DFT results

Calculations on the silver gallium telluride AgGa5Te8 (space group P-42m) with PET-OMat-S (machine-learned potential) yield a bulk modulus of 27 GPa.